AlRhSe3 in Pnma by r²SCAN shifted to the HSE06 gap → refractive index at long wavelengths 2.88, electronic permittivity 8.28, refractive index at 589 nm 3.38, birefringence at long wavelengths 0.212, birefringence at 589 nm 0.263, onset of direct absorption at 1 per μm 2.35 eV
RbPuIrO6 in C2/m by r²SCAN+U → field gradient Vzz (Rb) -0.58 ×10²¹ V/m², field gradient's asymmetry (Rb) 0.85, quadrupole coupling size (Rb) 1.86 MHz, highest NQR line (Rb) 1.04 MHz
brownmillerite Ca2Cr2O5 by r²SCAN+U → shear modulus 66.2 GPa, Young's modulus 171 GPa, Poisson ratio 0.30, density 3.98 g/cm³, hydrostatic bulk modulus 139 GPa, universal anisotropy index 0.20
tetragonal Zr2TiInN in P4/mmm by r2SCAN → states at the Fermi level 0.35 per eV per atom